Computed values

Within r²SCAN, a Zn atom (bonded to 4 O; 2.47 Å from the defect) at interstitial H (charge -1; as H on metal; nearest metals In at 1.8 Å, Zn at 2.5 Å, Ga at 2.9 Å, In at 3.1 Å and Ga at 3.1 Å) in amorphous phase of InGaZnO$_4$ (3 K/ps quench) (remark: not checked against measurements; a learned potential made the glass; usually not the lowest form at this charge; includes a lasting rearrangement of the glass; without the cell's charged background, about 0.2 eV higher per unit of positive charge; with the core hole its sign may differ) is found to have an initial-state Zn 1s binding-energy shift (relative to its element's mean in the defect-free film) of 0.07 eV and an initial-state Zn 1s binding-energy shift (relative to the same atom without the defect) of 0.32 eV.